Computed values

r2SCAN meta-GGA run on NaRhSe2 (R-3m) finished: net moment = 0.00 μB/atom